Computed values

crystal, symmetry, case, method, lattice constant a [Å], lattice constant c [Å], density [g/cm³], mean distance to the nearest neighbour [Å], shortest distance from Te to its first shell of neighbours [Å], longest distance from Te to its first shell of neighbours [Å], observed
chalcopyrite CuGaTe2, I-42d, +1.5% uniaxial strain along [110], HSE06, 6.109, 11.94, 5.793, 2.609, 2.598, 2.651, "unstrained CuGaTe2 (chalcopyrite, I-42d): a = 6 Å (300 K), density = 5.99 g/cm³"